DFT results

interstitial O2 in amorphous InGaZnO_x (In:Ga:Zn = 1:4:1) / HSE06 hybrid DFT (remark: a learned potential made the glass; not checked against measurements; it may sooner change its charge at most sites; a lower hop is often missed; one hop doesn't show how mobile it is) / O2 migration barrier standard deviation (lowest single hop per site, over sites next to voids, defect charge 0): 0.82 eV
interstitial O2 in amorphous Ga-Zn-O (Ga:Zn = 1:2) / r2SCAN meta-GGA (remark: a learned potential made the glass; not checked against measurements; it may sooner change its charge at most sites; a lower hop is often missed; one hop doesn't show how mobile it is; the sites that gave a value needn't be typical) / O2 migration barrier standard deviation (lowest single hop per site, over sites next to voids, defect charge 0): 0.54 eV
interstitial N2 in amorphous InGaZnO_x (In:Ga:Zn = 3:1:1) / HSE06 (relaxed in HSE06) (remark: a learned potential made the glass; not checked against measurements; a lower hop is often missed; one hop doesn't show how mobile it is) / N2 migration barrier standard deviation (lowest single hop per site, over sites next to voids, defect charge 0): 0.74 eV
interstitial N2 in amorphous InGaZnO_x (In:Ga:Zn = 10:1:1) / HISS (remark: a learned potential made the glass; not checked against measurements; a lower hop is often missed; one hop doesn't show how mobile it is) / N2 migration barrier standard deviation (lowest single hop per site, over sites next to voids, defect charge 0): 0.74 eV
interstitial N2 in amorphous InGaZnO_x (In:Ga:Zn = 1:1:4) / r2SCAN meta-GGA (remark: a learned potential made the glass; not checked against measurements; a lower hop is often missed; one hop doesn't show how mobile it is) / N2 migration barrier standard deviation (lowest single hop per site, over sites next to voids, defect charge 0): 0.64 eV
interstitial N2 in amorphous In-Zn-O (In:Zn = 1:5) / r2SCAN meta-GGA (remark: a learned potential made the glass; not checked against measurements; a lower hop is often missed; one hop doesn't show how mobile it is) / N2 migration barrier standard deviation (lowest single hop per site, over sites next to voids, defect charge 0): 0.43 eV